{"formula": "ZnBe3S2Se2", "sg": "No. 35", "case": "neutral Zn self-interstitial, 32-atom supercell", "xc": "vdW-DF2", "calculated largest energy gap near the Fermi level [eV]": 1.440, "calculated energy separation between the highest filled and lowest empty states [eV]": 1.440}
{"formula": "Hf6PtTe2 (hafnium platinum telluride)", "sg": "No. 189", "xc": "OFR2", "calculated bandgap [eV]": 0.0}
{"formula": "Ru2Cu7Al3 intermetallic", "sg": "No. 156", "case": "neutral Cu monovacancy (next to 3 Al and 8 Cu), 36-atom host supercell, chemical potentials taken from the elemental phases", "xc": "PET-OMat-S (machine-learned potential)", "defect formation enthalpy ΔHf [eV]": 0.4}
{"formula": "YIr5", "sg": "P6/mmm", "xc": "MACE-MPA-0 (machine-learned potential)", "G_VRH [GPa]": 84.25, "E_VRH [GPa]": 226.2, "elastic constant C11 [GPa]": 329.1, "elastic constant C12 [GPa]": 193.6, "elastic constant C13 [GPa]": 164.9, "elastic constant C33 [GPa]": 460.8}
{"formula": "BeZnSe2 (beryllium zinc selenide)", "sg": "No. 31", "case": "(1 1 0) slab, 10.2-Å-thick slab", "xc": "HSE06", "conduction band minimum below the vacuum level [eV]": 3.4}
{"formula": "Rb4Hg2O (rubidium mercury oxide)", "sg": "No. 12", "case": "(1 1 0) slab, 8.2-Å-thick slab", "xc": "LDA", "work function [eV]": 2.2}
{"formula": "KNaZnO2", "sg": "C2/c", "xc": "r2SCAN+rVV10", "calculated bandgap [eV]": 2.4}
{"formula": "Ag2HgSnSe4 (silver mercury tin selenide)", "sg": "No. 31", "xc": "HSE06", "remark": "doubtful", "calculated largest energy gap near the Fermi level [eV]": 0.463, "calculated energy separation between the highest filled and lowest empty states [eV]": 0.463}
{"formula": "Sc5GeSe5", "sg": "C2/m", "xc": "HSE12s", "density of states within about 0.4 eV of the Fermi energy [states/eV per atom]": 0.197}
{"formula": "HgCdSSe(1 0 0) surface", "sg": "No. 31", "case": "8.5-Å-thick slab", "xc": "PBEsol", "IP [eV]": 5.7}
{"formula": "SrNi2Si2", "sg": "I4/mmm", "case": "(101) surface, 7.5 Å film", "xc": "HISS", "work function [eV]": 4.2}
{"formula": "Zn2MgS2Te", "sg": "No. 44", "xc": "PBEsol", "volume [Å³/atom]": 23}